First-principles data

ScRhGe (#189); DFT (PBEsol); DOS within ~0.4 eV of E_F: 0.448 states/eV per atom